Simulation summary

When the trigonal GeO2(10-10)/TiO2(101) [I41/amd] heterojunction is calculated with r²SCAN+rVV10 with HSE06 band edges, the valence offset (film less substrate) is -0.837 eV and the conduction offset (film less substrate) is 1.00 eV.